[r²SCAN+D3(BJ)-ATM] CaSrTi2O6 (Amm2): electron effective mass = 0.67 m_e
[DFT (PBE)] Ba3O9Ti2Zr (Amm2), uniaxial [100] strain of -2%: volume = 14.0 Å³/atom
[GW (G₀W₀@PBE)] CdI2-type HfS2, biaxially strained by +2% in the (0001) plane: theoretical band gap = 2.01 eV [lab value: unstrained HfS2 (P-3m1): band gap 1.96 eV]
[DFT (PBE)] Ba3Co4Pt4 (Cmcm): magnetic moment = 0.66 μB/atom
[DFT-LDA] MoSe3TaTe (P3m1): density of states within about 0.2 eV of the Fermi level = 0.664 states/eV per atom
[DFT (r2SCAN)] Cl6Cs2InLi (R-3m), biaxially strained by -0.8% in the (0001) plane: hole mass (harmonic mean over directions) = 1.662 m_e, energy relative to the unstrained cell = 0.730 meV/atom, mean in-plane stress, positive in tension = -0.397 GPa
[DFT-LDA] rutile F2Mg (P42/mnm), Pnnm before geometry optimization: lowest optical phonon at the zone centre (negative if imaginary) = 74.25 cm⁻¹, mean electronic relative permittivity = 2.012, long-wavelength refractive index (mean over directions) = 1.419, birefringence (extraordinary less ordinary index) = 0.012 [lab value: electronic permittivity 1.9 (rutile), refractive index 1.378 (at 1000 nm, Kodak Irtran 1), size of the birefringence 0.012 (single crystal, green light, optically positive)]
[DFT (PBEsol)] C2NbTa (R-3m): volume = 11.0 Å³/atom
[LAK] Si2Sn3 (Cm) (remark: doubtful): electron effective mass = 0.16 m_e
[revPBE] HfC (P63mc), -1.5% biaxial strain in the (0001) plane: energy relative to the unstrained cell = 3.538 meV/atom, mean in-plane stress, positive in tension = -2.422 GPa
[hybrid DFT (HSE06)] LiCrS2 (C2/m), -0.8% biaxial strain in the (001) plane: theoretical band gap = 2.07 eV
[DFT (PBEsol)] 2H-GaSb, biaxially strained by +1% in the (10-10) plane: lattice constant c = 7.170 Å, density = 5.497 g/cm³, mean distance to the nearest neighbour = 2.648 Å, shortest distance from Sb to its first shell of neighbours = 2.648 Å, longest distance from Sb to its first shell of neighbours = 2.674 Å, strain normal to the (10-10) plane = -0.555 % [lab value: unstrained GaSb (zincblende, F-43m): density 5610 kg/m³ (298 K)]